Compound & Symmetry & Theory & Density of states at the Fermi level with spin-orbit coupling [per eV per atom] \\
\hline
LaAu3Bi & Cmcm & r2SCAN & 0.40 \\